Computed values

- Mn2Fe2GeN5 (space group C2, No. 5): r2SCAN ρ_calc 5.39 g/cm3, E_hull (compound itself excluded from the hull) 36 meV atom⁻¹, cohesive energy 4.66 eV atom⁻¹, N(EF) 0.28 per eV per atom
- CsCr2F6 (space group Fd-3m): PBE ρ_calc 3.90 g/cm3, E_hull (compound itself excluded from the hull) 4 meV atom⁻¹, cohesive energy 4.40 eV atom⁻¹, N(EF) 0.35 per eV per atom
- Al2(CN2)3 (space group R-3c, No. 167): r2SCAN ρ_calc 2.47 g/cm3, E_hull (compound itself excluded from the hull) 70 meV atom⁻¹, cohesive energy 5.87 eV atom⁻¹
- Re2IrGa (space group P-3m1, No. 164), without spin polarization: r2SCAN ρ_calc 17.91 g/cm3, cohesive energy 6.33 eV atom⁻¹, N(EF) 0.64 per eV per atom
- YHfSi (space group I4/mmm, No. 139): r2SCAN ρ_calc 7.31 g/cm3, E_hull (compound itself excluded from the hull) 90 meV atom⁻¹, cohesive energy 5.70 eV atom⁻¹, N(EF) 0.81 per eV per atom
- CsCuHfSe3 (space group Cmcm, No. 63): PBE ρ_calc 6.21 g/cm3, cohesive energy 4.21 eV atom⁻¹
- MoB (space group Pnma, No. 62): r2SCAN ρ_calc 8.59 g/cm3, E_hull (compound itself excluded from the hull) 27 meV atom⁻¹, cohesive energy 6.41 eV atom⁻¹, N(EF) 0.46 per eV per atom; vs expt.: MoB (α, I41/amd): density = 8.65 g/cm³
- MnCuZn (space group I4mm, No. 107): r2SCAN ρ_calc 7.64 g/cm3, cohesive energy 2.94 eV atom⁻¹, N(EF) 0.39 per eV per atom
- Sr7Ni2O12 (space group R32): HSE06 ρ_calc 5.08 g/cm3
- CrWCl6 (space group R3): r2SCAN+U ρ_calc 4.07 g/cm3, E_hull (compound itself excluded from the hull) 140 meV atom⁻¹
- Sr4N2BrF (space group R-3m, No. 166): r2SCAN ρ_calc 4.59 g/cm3, E_hull (compound itself excluded from the hull) 6 meV atom⁻¹
- CaMn3Fe3P4 (space group P-6m2, No. 187): r2SCAN ρ_calc 5.60 g/cm3, cohesive energy 4.15 eV atom⁻¹, N(EF) 0.441 per eV per atom
- CuMgMn3Ti3O12 (space group P1, No. 1): r2SCAN ρ_calc 4.76 g/cm3, E_hull (compound itself excluded from the hull) 49 meV atom⁻¹, cohesive energy 5.76 eV atom⁻¹, N(EF) 0.22 per eV per atom
- NaCrSe2 (space group R-3m, No. 166): r2SCAN ρ_calc 4.67 g/cm3, E_hull (compound itself excluded from the hull) -95 meV atom⁻¹, cohesive energy 3.51 eV atom⁻¹
- LuCr2Si2 (space group I4/mmm, No. 139), without spin polarization: r2SCAN ρ_calc 7.42 g/cm3, cohesive energy 4.44 eV atom⁻¹, N(EF) 1.06 per eV per atom
- YMn4Cu4Al4 (space group I4/mmm, No. 139): r2SCAN ρ_calc 5.71 g/cm3, cohesive energy 3.85 eV atom⁻¹, N(EF) 0.386 per eV per atom
- Cr3MoS6 (space group R-3): r2SCAN ρ_calc 4.16 g/cm3, cohesive energy 4.34 eV atom⁻¹
- Li3AlS3 (space group P21, No. 4): r2SCAN+rVV10 ρ_calc 1.94 g/cm3, E_hull (compound itself excluded from the hull) 58 meV atom⁻¹, cohesive energy 3.98 eV atom⁻¹
- AgSbTe2 (space group R-3m): HSEsol ρ_calc 7.40 g/cm3, E_hull (compound itself excluded from the hull) 21 meV atom⁻¹; vs expt.: AgSbTe2 (Fm-3m): density = 7.12 g/cm³ (composition possibly Ag19Sb29Te52)
- cubic HfO2 (space group Fm-3m), no spin: r2SCAN+U ρ_calc 10.80 g/cm3; vs expt.: HfO2 (cubic, Fm-3m): density = 10.43 g/cm³
- CoCr5O9 (space group P-1, No. 2): r2SCAN+U ρ_calc 5.38 g/cm3, E_hull (compound itself excluded from the hull) 34 meV atom⁻¹
- Fe7ZnC (space group I-4m2, No. 119): r2SCAN ρ_calc 7.60 g/cm3, E_hull (compound itself excluded from the hull) 70 meV atom⁻¹, cohesive energy 4.57 eV atom⁻¹, N(EF) 0.44 per eV per atom
- Tl2AgCuTe2 (space group Pmn21, No. 31): r2SCAN+rVV10 ρ_calc 8.77 g/cm3, E_hull (compound itself excluded from the hull) 33 meV atom⁻¹, cohesive energy 3.03 eV atom⁻¹
- LiAuF2 (space group P63/mmc): r2SCAN ρ_calc 8.42 g/cm3, cohesive energy 3.68 eV atom⁻¹